According to DD-PBE0 on HSE06 geometries, a complex of a Ti dopant on a Hf site and a Lu dopant on a Hf site in monoclinic hafnium(IV) oxide (P2₁/c) (charge +2, spin 3/2, about C1 symmetry, nucleus: Lu with 7 O at 2.14 to 2.29 Å, part of the defect, 3.89 Å from the atom with the most spin) has a net spin on the atom (in its Voronoi cell) of -0.004 electrons.
According to PBEsol on HSE06 geometries, a complex of a Ga vacancy defect and a S dopant on a P site in 3C-gallium monophosphide (charge -1, spin 1/2, about Cs symmetry, nucleus: Ga with 4 P at 2.34 to 2.38 Å, 2.34 Å from the atom with the most spin, mean of 2 alike) has a net spin on the atom (in its Voronoi cell) of 0.007 electrons.